| crystal | case | functional | remark | result |
|---|---|---|---|---|
| ionization equilibrium C3H7NO3 ⇌ H⁺ + C3H6NO3⁻ (aqueous) | ligand, in any protonation state: L-serinate | ωB97M-V/SMD//B3LYP-D4 with no outer waters and a literature proton hydration energy | this method missed its lab check; the method's mean absolute error on like measurements is 3.0 log units | acid ionization constant (pK_a) at 25 °C 9.0; standard reaction free energy ΔG° at 25 °C 51.2 kJ/mol |
| [ReO3(OH)(H2O)] = [ReO4]⁻ + H2O + H⁺ in water | - | LC-ωPBE-D3(BJ)/SMD//B3LYP-D4 with no outer waters and a literature proton hydration energy | the same calculation in ωB97M-V/SMD missed its lab check; the method's mean absolute error on like measurements is 4.1 log units | acid ionization constant (pK_a) at 25 °C -9.4 |
| [Fe(H2O)6]³⁺(aq) ⇌ [Fe(OH)(H2O)5]²⁺(aq) + H⁺(aq) | - | LC-ωPBE-D3(BJ)/SMD//B3LYP-D4 with no outer waters and a literature proton hydration energy | the same calculation in ωB97M-V/SMD missed its lab check; the method's mean absolute error on like measurements is 4.1 log units | acid ionization constant (pK_a) at 25 °C -6.7 |
| the aqueous equilibrium C2H8O7P2 ⇌ C2H7O7P2⁻ + H⁺ | ligand, in any protonation state: 1-hydroxyethane-1,1-diphosphonate | ωB97M-V/SMD//B3LYP-D4 with 12 explicit outer waters plus a DLPNO-CCSD(T) correction found without them | the method's mean absolute error on like measurements is 1.0 log units | acid ionization constant (pK_a) at 25 °C 2.4 |
| aqueous equilibrium [In(C10H12N2O8)(H2O)2]⁻ ⇌ [In(C10H12N2O8)(OH)]²⁻ + H2O + H⁺ | ligand, in any protonation state: ethylenediaminetetraacetate | ωB97M-V/SMD//B3LYP-D4 with no outer waters and a literature proton hydration energy | this method missed its lab check; the method's mean absolute error on like measurements is 4.1 log units | acid ionization constant (pK_a) at 25 °C 6.4; standard reaction free energy ΔG° at 25 °C 36.3 kJ/mol |
| formation of [TeO2F(OH)3]²⁻(aq) and H⁺(aq) from [TeOF(OH)4]⁻(aq) | - | r2SCAN-D4/SMD//B3LYP-D4 with no outer waters and a literature proton hydration energy | the same calculation in ωB97M-V/SMD missed its lab check; the method's mean absolute error on like measurements is 4.0 log units | acid ionization constant (pK_a) at 25 °C 14.6 |
| formation of [MoO3(H2SiO4)]²⁻(aq) and H⁺(aq) from [MoO3(H3SiO4)]⁻(aq) | ligand, in any protonation state: silicate | ωB97M-V/SMD//B3LYP-D4 with 12 explicit outer waters plus a DLPNO-CCSD(T) correction found without them | the same calculation in ωB97M-V/SMD missed its lab check; the method's mean absolute error on like measurements is 1.9 log units | acid ionization constant (pK_a) at 25 °C 12.1 |
| aqueous equilibrium HBr ⇌ Br⁻ + H⁺ | - | PBE0-D3(BJ)/SMD//B3LYP-D4 with 12 explicit outer waters | the method's mean absolute error on like measurements is 1.6 log units; a species often fell apart among outer waters | acid ionization constant (pK_a) at 25 °C -14.7 |